compound & space group & method & result \\
\hline
YScSeS & #8 & r2SCAN & density 4.850 g cm⁻³; average nearest-neighbor distance 2.663 angstrom; lattice parameter a 6.593 angstrom; b lattice parameter 11.43 angstrom; lattice constant c 7.029 angstrom; lattice angle β of the conventional cell 108.3 ° \\
chalcopyrite AuInTe$_2$ & - & r2SCAN & density 7.055 g cm⁻³; average nearest-neighbor distance 2.765 angstrom; lattice parameter a 6.440 angstrom; lattice constant c 12.87 angstrom; mean In-site bond distance (CN = 4) 2.835 angstrom \\
Sb$_3$AsNb$_4$O$_{16}$ & #1 & r2SCAN & density 5.255 g cm⁻³; average nearest-neighbor distance 1.884 angstrom; lattice parameter a 5.472 angstrom; b lattice parameter 7.649 angstrom; lattice constant c 8.269 angstrom; mean As-site bond distance (CN = 5) 2.269 angstrom \\
HgBe4STe4 & R3m & r2SCAN & density 5.578 g cm⁻³; average nearest-neighbor distance 2.387 angstrom; lattice parameter a 4.008 angstrom; lattice constant c 50.02 angstrom; mean distance between the Be site and its first-shell neighbors 2.403 angstrom \\
LiTaOsGe & F-43m & r2SCAN & density 13.09 g cm⁻³; average nearest-neighbor distance 2.648 angstrom; lattice parameter a 6.115 angstrom; mean Ge-site bond distance (CN = 8) 2.648 angstrom \\
Fr$_3$AtI$_2$Br$_3$Cl$_3$ & #8 & r2SCAN & density 5.068 g cm⁻³; average nearest-neighbor distance 2.912 angstrom; lattice parameter a 17.58 angstrom; b lattice parameter 6.593 angstrom; lattice constant c 8.740 angstrom; lattice angle β of the conventional cell 106.9 ° \\
Zr$_3$Pt$_6$Fe$_2$Co & #12 & PBEsol & density 14.87 g cm⁻³; average nearest-neighbor distance 2.748 angstrom; lattice parameter a 9.632 angstrom; b lattice parameter 5.520 angstrom; lattice constant c 6.785 angstrom; lattice angle β of the conventional cell 90.65 ° \\
Pb$_2$Sn$_3$HgSe$_6$ & #8 & r2SCAN & density 6.976 g cm⁻³; average nearest-neighbor distance 2.798 angstrom; lattice parameter a 18.66 angstrom; b lattice parameter 4.286 angstrom; lattice constant c 9.001 angstrom; lattice angle β of the conventional cell 107.1 ° \\